According to MS-PBEl, CuIn2 intermetallic (space group Fm-3m, no. 225) has an average volume per atom of 21 Å³ per atom.

According to r²SCAN, BaIn3Bi2 (space group C2/m) has an average volume per atom of 33 Å³ per atom.

According to GGA-PBEsol, Ga(Al) (12-fold site) in Y2PdCuAl4 intermetallic (space group Amm2, no. 38) (1/16 substitution) has an electronic DOS in a window of about ±0.4 eV centered on the Fermi energy of 0.351 states/eV per atom.

At the HSE level, Ga substituting for Ca in CaF2 (space group Pnma) (1 in 8) shows a calculated max. energy gap near EF of 3.872 eV, a calculated HOMO-LUMO gap of 2.191 eV, a total spin moment ms of the cell of 1 μB and a maximum atom-resolved spin moment of 0.277 μB. When undoped CaF2 (fluorite, Fm-3m) is measured, the band gap is 12.0 eV.

According to r²SCAN, the (101) surface of Y5RhAu4 (space group P4/mmm) (10.3 Å film) has an E_surf of 1.3 J/m².

At the GGA-PBEsol level, a (100) film of Ta3Mo (about 9 Å thick ({110} on the underlying cubic axes), with W for the outermost Mo) shows an electronic DOS in a window of about ±0.2 eV centered on the Fermi energy of 0.969 states/eV per atom.

According to r2SCAN+SOC, MgIrAgIn intermetallic (space group F-43m, no. 216) has an electronic DOS in a window of about ±0.4 eV centered on the Fermi energy of 0.394 states/eV per atom.

According to r²SCAN, neutral v(Si) in ScCu2Si2 (scandium copper silicide) (space group I4/mmm, no. 139) (simulation box of 25 atoms) has an electronic DOS in a window of about ±0.4 eV centered on the Fermi energy of 0.315 states/eV per atom.

According to mTASK, Pd(Ni) in VNi2Al intermetallic (space group P4/mmm, no. 123) (1/16 substitution) has an electronic DOS in a window of about ±0.4 eV centered on the Fermi energy of 0.788 states/eV per atom.

According to LAK, TaNbCo4Al2 (space group P4/mmm) (remark: doubtful: it includes the strain energy of another functional's geometry) has an enthalpy of mixing ΔH_mix from the Fm-3m end members NbCo2Al and TaCo2Al of -0.169 meV per atom.

At the DFT-LDA level, Te(P) (site 6 of 6) in InGa2P3 (indium gallium phosphide) (space group Pm, no. 6) (1/12 substitution) (remark: doubtful: it includes the strain energy of another functional's geometry) shows an energy of substitution of 1.2 eV.

According to r2SCAN+D3(BJ), Ir substituting for Sn in SnS2 (space group I41/amd) (1 in 8) has an energy of substitution of 0.4 eV.

According to r²SCAN, neutral v(Ca) in CaFeSbO5 (space group C2/c, no. 15) (simulation box of 32 atoms) has an average outward displacement of the defect's nearest neighbors of 0.207 Å and a greatest distance moved by any host atom of 0.370 Å.

According to r²SCAN, neutral v(Na) in β-Na2ThF6 (simulation box of 27 atoms) has an average outward displacement of the defect's nearest neighbors of 0.073 Å and a greatest distance moved by any host atom of 0.340 Å.

According to optB88-vdW, Ca2InBi5 intermetallic (space group I4/mmm, no. 139) has an electronic DOS in a window of about ±0.4 eV centered on the Fermi energy of 0.515 states/eV per atom.

At the r2SCAN+rVV10 level, the (110) surface plane of ZrNbN (zirconium niobium nitride) (space group P4/nmm, no. 129) (film 9.3 angstroms in thickness) shows an E_surf of 2.1 J/m².